Calculated properties

Crystal  Space group  Method  Formation energy from the elements [eV/atom]
Zr<sub>4</sub>GaGeC<sub>2</sub>  P-6m2  PBEsol  -0.86